HSE06 run on Ni2Ir [P-6m2] (remark: doubtful: the run may have ended in a false, metastable or unconverged electronic or spin state) finished: lowest optical phonon frequency at Γ (imaginary shown as negative) = -305.1 cm-1
PBEsol run on ordered AgInSe0.5S0.5Te [P1, #1] finished: lowest optical phonon frequency at Γ (imaginary shown as negative) = 28.50 cm-1
PET-OMAD-S (machine-learned potential) run on titanium(IV) nitride [R-3m, #166] finished: lowest optical phonon frequency at Γ (imaginary shown as negative) = 41.99 cm-1
r2SCAN run on Lu2Si2O7 [C2/m], at 12 GPa finished: lowest optical phonon frequency at Γ (imaginary shown as negative) = 87.65 cm-1, average electronic part of the relative permittivity = 3.157, polarization-averaged long-wavelength refractive index = 1.777 [experimental value: Lu2Si2O7 (C2/m): refractive index 1.74 (Ce-doped)]
r2SCAN+rVV10 run on silver tungsten sulfide [I-42m, #121] finished: lowest optical phonon frequency at Γ (imaginary shown as negative) = 47.53 cm-1
r2SCAN run on cubic antiperovskite K3OI finished: lowest optical phonon frequency at Γ (imaginary shown as negative) = 72.77 cm-1
PBEsol run on LuCo2Ge2 [I4/mmm, #139] finished: lowest optical phonon frequency at Γ (imaginary shown as negative) = 106.3 cm-1
HSE06 run on ordered HfAuIn0.25Ga0.75 [P-43m, #215], at 1 GPa finished: lowest optical phonon frequency at Γ (imaginary shown as negative) = 85.66 cm-1
PBEsol run on SnCuGe [F-43m, #216] finished: lowest optical phonon frequency at Γ (imaginary shown as negative) = 119.8 cm-1
PBEsol run on KBC [P-6m2, #187] finished: lowest optical phonon frequency at Γ (imaginary shown as negative) = 167.4 cm-1
r2SCAN run on AgAl3As2Te2 [P-4m2, #115], +1.6% biaxial strain in the (100) plane, other dimensions held finished: lowest optical phonon frequency at Γ (imaginary shown as negative) = 35.31 cm-1
PBEsol run on ordered MgIn1.5Ga0.5O4 [R-3m, #166] finished: lowest optical phonon frequency at Γ (imaginary shown as negative) = 84.49 cm-1, average electronic part of the relative permittivity = 4.010, polarization-averaged long-wavelength refractive index = 2.002, optical birefringence (extraordinary minus ordinary) = 0.003
r2SCAN+D3(BJ)-ATM run on wurtzite magnesium selenide, +2% biaxial strain in the (0001) plane, other dimensions held finished: lowest optical phonon frequency at Γ (imaginary shown as negative) = 63.45 cm-1, average electronic part of the relative permittivity = 4.233, polarization-averaged long-wavelength refractive index = 2.058, optical birefringence (extraordinary minus ordinary) = 0.023 [experimental value: unstrained MgSe (phase not stated): refractive index 2.44 (at 589 nm); unstrained MgSe (rock salt, Fm-3m): electronic permittivity 5.9]
PBEsol run on ordered PbS0.2Se0.6Te0.2 [R3m, #160] finished: lowest optical phonon frequency at Γ (imaginary shown as negative) = 32.02 cm-1, directionally averaged lattice thermal conductivity κL at 300 K = 1.214 W/m-K, phonon thermal conductivity κph in the plane normal to c at 300 K = 1.209 W/m-K, lattice thermal conductivity parallel to c (300 K) = 1.223 W/m-K, average lattice thermal conductivity of the isotopically pure crystal at 300 K = 1.215 W/m-K
HSE12 run on WMoIrCu [Pmmm, #47] finished: lowest optical phonon frequency at Γ (imaginary shown as negative) = 117.4 cm-1
PBEsol run on BaCa2SeO6 [R-3, #148], +1% biaxial strain in the (0001) plane finished: lowest optical phonon frequency at Γ (imaginary shown as negative) = 93.29 cm-1, average electronic part of the relative permittivity = 3.903, polarization-averaged long-wavelength refractive index = 1.976, optical birefringence (extraordinary minus ordinary) = -0.016